Computed values

Zn$_{4}$Pd$_{5}$Sc (P4/mmm, no. 123), (110) surface plane, 9.0-Å-thick slab by r²SCAN => average nearest-neighbor distance 2.616 Å, film thickness t from the outermost nuclear positions 7.311 Å, shortest interatomic contact 2.550 Å
MnK$_{2}$Cl$_{4}$Br$_{2}$ (I4/mmm, no. 139), (101) surface plane, 17.0-Å-thick slab by HSE => average nearest-neighbor distance 2.550 Å, film thickness t from the outermost nuclear positions 14.96 Å, shortest interatomic contact 2.268 Å
MgTe (magnesium telluride) (P4$_{2}$/mnm, no. 136), (100) surface plane, 3.9-Å-thick slab by HSE => average nearest-neighbor distance 2.724 Å, film thickness t from the outermost nuclear positions 1.446 Å, shortest interatomic contact 2.724 Å
ZrCaP (P4/nmm, no. 129), (100) surface plane, 18.5-Å-thick slab by r²SCAN => average nearest-neighbor distance 2.855 Å, film thickness t from the outermost nuclear positions 16.77 Å, shortest interatomic contact 2.664 Å
In$_{2}$IrO$_{6}$ (Pnnm, no. 58), (001) surface plane, 13.1-Å-thick slab by r²SCAN => average nearest-neighbor distance 1.960 Å, film thickness t from the outermost nuclear positions 11.54 Å, shortest interatomic contact 1.870 Å
Cd$_{2}$MgS$_{3}$ (Cmc2$_{1}$, no. 36), (010) surface plane, 3.5-Å-thick slab by HSE => average nearest-neighbor distance 2.394 Å, film thickness t from the outermost nuclear positions 1.627 Å, shortest interatomic contact 2.363 Å
RuMo$_{8}$ (I4/mmm, no. 139), (110) surface plane, 19.8-Å-thick slab by r²SCAN => average nearest-neighbor distance 2.666 Å, film thickness t from the outermost nuclear positions 17.73 Å, shortest interatomic contact 2.589 Å
MoTa$_{2}$N$_{3}$ (P$\bar{6}$m2, no. 187), (11$\bar{2}$0) surface plane, 5.8-Å-thick slab by r²SCAN => average nearest-neighbor distance 2.093 Å, film thickness t from the outermost nuclear positions 4.213 Å, shortest interatomic contact 2.037 Å
Mo$_{3}$Nb$_{2}$ (R$\bar{3}$m, no. 166), (0001) surface plane, 9.2-Å-thick slab by r²SCAN => average nearest-neighbor distance 2.630 Å, film thickness t from the outermost nuclear positions 7.788 Å, shortest interatomic contact 2.489 Å
Zn$_{2}$Y$_{3}$Si$_{4}$ (C2/m, no. 12), (001) surface plane, 15.7-Å-thick slab by r²SCAN => average nearest-neighbor distance 2.568 Å, film thickness t from the outermost nuclear positions 14.00 Å, shortest interatomic contact 2.332 Å
CdZn4Se4Te (I-4m2), (100) surface, 4.1 Å film by r²SCAN => average nearest-neighbor distance 2.421 Å, film thickness t from the outermost nuclear positions 2.822 Å, shortest interatomic contact 2.367 Å
SrPtCuAl5 (Imm2), (010) surface, 18.2 Å film by r²SCAN => average nearest-neighbor distance 2.543 Å, film thickness t from the outermost nuclear positions 17.08 Å, shortest interatomic contact 2.327 Å